Simulation summary

| crystal | case | method | remark | result |
|---|---|---|---|---|
| wz-GaN:Ca,Nb with 8.33% Ca and 4.17% Nb as percentages of all cation sites | zero stress, one Ga42Ca4Nb2N48 special quasirandom structure (SQS), single-domain | PBEsol | the same calculation in r2SCAN+rVV10 missed its lab check | piezoelectric charge constant d33 4.9 pm/V; piezoelectric charge constant d31 -2.3 pm/V; piezoelectric charge constant d15 -3.7 pm/V; d33,f (clamped film, along c) 3.30 pm/V |
| Ti-substituted Pca2₁ Hf0.25Zr0.75O2, 3.12% of cation sites | mechanically free, single Zr24Hf7TiO64 SQS, monodomain, long axis as 1, polarization as 3, sign of P taken from the fluorite reference | LDA | not checked against measurements | piezoelectric charge constant d33 -3.2 pm/V; piezoelectric charge constant d31 -1.5 pm/V; piezoelectric charge constant d32 -2.7 pm/V; piezoelectric charge constant d15 -2.6 pm/V; piezoelectric charge constant d24 9.0 pm/V; d33,f (clamped film, along c) -4.65 pm/V |